Simulation summary

Calculations on Sc2Pd4PbGe (P4/mmm) with r²SCAN yield a volume per atom of 17 Å³/atom.
With r²SCAN, we obtain for CoV (Pm-3m) an enthalpy of formation of -0.2 eV/atom.
With r2SCAN+U, we obtain for Nb6O11V3 (P1) a volume per atom of 12 Å³/atom.
Calculations on P2Te2S (R-3m) with HSE06+D3 yield an ion-clamped dielectric constant of 43.54, a lowest Γ-point optical vibrational wavenumber of -28 cm^-1 and a highest zone-centre vibrational frequency including the LO shift of 360 cm^-1.
Calculations on the (1-11) ordered CsRbTe1.5S1.5 surface (P1) with r2SCAN+rVV10 yield a surface energy γ of 0.3 J m-2.
Calculations on BaMgO6Te2 (Pa-3) with Meep, on r2SCAN with the gap of HSE06 yield a WGP extinction ratio at λ = 193 nm of 16.8 dB and an optical transmittance of the wire grid at a wavelength of 193 nm of 32 %.
With r²SCAN, we obtain for the (111) GaLi2Mg surface (P4/nmm) a work function of 3.4 eV.
Calculations on AlGeH4NO4 (Pna21) with r²SCAN yield a m*_DOS,e of 0.46 m0, a hole DOS mass of 5.23 m0, a closest approach in energy of the next band to the lowest conduction band in the vicinity of the CBM of 1.37 eV, a smallest principal value of the conduction-band effective mass tensor of 0.46 m0, a heaviest principal electron mass of 0.48 m0 and a splitting between the spin-up and spin-down conduction band minima of 0.00 eV.
Calculations on the (11-20) surface of Cr3CoBe3B2 (P-62m) with PBEsol yield a surface energy γ of 3.4 J m-2.
Calculations on BeSeTe2Zn2 (Cmc21) with r²SCAN yield a high-frequency dielectric constant ε∞ (r2SCAN) of 7.11.
With r2SCAN+U, we obtain for the (011) Cu6LuO22Ta7 surface (P2/c) (remark: may be polar) a surface energy γ of 1.1 J m-2.
In the lab, In2S3 (β, I41/amd) shows a smallest direct gap of 2.0 eV (300 K, optical). Calculations on In2S3 (R3m) with HSE06 yield a calculated smallest direct band-gap energy Eg,dir of 2.11 eV.
Calculations on CdCuScTe4Tl2 (C2/m) with phonons at Γ and the response to a field (r2SCAN) yield a low-frequency dielectric constant used as input to AMSET of 29.9 and an effective polar optical phonon energy of 11 meV.
Calculations on HfTaTe (P4/nmm) with r2SCAN+rVV10 yield a modulus of elasticity in shear of 42 GPa and a modulus of elasticity in tension of 103 GPa.
Calculations on FeNi2O4 (Cmmm) with r²SCAN yield an enthalpy of formation of -1.3 eV/atom.
Calculations on HgP8Rb16Zn4 (R-3m) with HSE06 yield a total magnetic moment per atom of 0.0 Bohr magnetons per atom.
With r2SCAN+rVV10, we obtain for AsBaCeP (F-43m) a B0 of 61 GPa.
Calculations on the (001) ordered Li2Mg2PtAuIn1.5Al0.5 surface (Cmm2) with r²SCAN yield a surface energy γ of 1.0 J m-2.
Calculations on the (310) surface of MgSc2S4 (Fd-3m) with r²SCAN yield a surface energy γ of 0.8 J m-2.
With r2SCAN, from the Fermi surface, we obtain for ordered Hf0.75Ti0.25 (P-6m2) a mean plasma frequency of 2.79 eV.
Calculations on BeLa3S7Ti (P63) with HSE06, on the structure from r2SCAN, of the electrons alone, at long wavelengths yield a n_HSE06 of 2.548 and a HSE06-calculated refractive-index anisotropy Δn of 0.083.
With r2SCAN+rVV10, we obtain for AlOF (R3m) a volumetric mass density of 3.30 g/cm^3, an energy relative to competing phases of 241 meV per atom and an atomisation energy per atom of 5.86 eV/atom.
Calculations on Pd6ScZr (Fm-3m) with r²SCAN yield a modulus of elasticity in shear of 83 GPa and a modulus of elasticity in tension of 214 GPa.
With r2SCAN+rVV10, we obtain for Bi3La2Te (P4mm) (remark: the magnetic order is undecided) a total magnetic moment per atom of 0.0 Bohr magnetons per atom.
With r²SCAN, we obtain for Li2Ba4SrGa2P4H2S2 (Pm) a modulus of elasticity in shear of 30 GPa and a modulus of elasticity in tension of 73 GPa.
With r2SCAN+rVV10, we obtain for (BF3)(CF4)2(ClO2F) (P1) a modulus of elasticity in shear of 4 GPa and a modulus of elasticity in tension of 11 GPa.
Calculations on InSc2SeTe3Tl (R3m) with r²SCAN yield a B0 of 38 GPa.
Calculations on As2Sb4Te3 (P-3m1) with r2SCAN+D4 yield an enthalpy of formation of 0.0 eV/atom.
Calculations on AsGaSeSi (R3m) with HSE06 with spin-orbit coupling where it matters, at 300 K yield a valence-band DOS effective mass md* from HSE06 of 0.58 m0.
With r2SCAN+U, we obtain for As2Co2NiO8 (Cmce) a maximum magnetic moment on an individual atom of 2.59 μB, a saturation magnetisation μ_0M_s of 0.00 T and an E(lowest non-FM order) − E(FM) of -5 meV per magnetic atom.
With Boltzmann equation in PET-MAD, on a structure that the potential relaxed and DFT didn't, we obtain for HgRbTe3Y (Cmcm) (temperature: 300) a mean phonon thermal conductivity κph at 300 K from the Peierls-Boltzmann equation with a learned interatomic potential of 0.61 W m⁻¹ K⁻¹, a phonon thermal conductivity in the direction of highest conductivity at 300 K from Boltzmann transport calculations with an ML potential of 0.90 W m⁻¹ K⁻¹, a Boltzmann-transport lattice thermal conductivity κl along the poorest-conducting direction at 300 K from a machine-learned force field of 0.26 W m⁻¹ K⁻¹, a κL anisotropy (max/min) at 300 K from the phonon BTE with an ML potential of 3.45, an isotropic average of κl at 300 K in the absence of isotopic disorder (MLFF-based Boltzmann transport calculation) of 0.61 W m⁻¹ K⁻¹ and an average phonon broadening relative to mode frequency at 300 K from the BTE with a machine-learning force field of 4.85 %.
Calculations on In2O6SnTa2 (R-3) with r2SCAN+rVV10 yield an enthalpy of formation of -2.1 eV/atom.